Computed values

interstitial C at the interfaces of SiO₂ with both polar surfaces of 4H-SiC, 0.5 Å into 4H-SiC from interface 1 (Si-face (0001), SiO₂/4H-SiC), 2 C + 1 Si bonds at q = +2, 1 C + 3 Si bonds at q = -2 by TASK (remark: one site in one model; the same calculation in HSE06 missed its lab check) => transition level above valence band of 4H-SiC (+2/+1) 0.59 eV, transition level above valence band of 4H-SiC (+1/0) 0.75 eV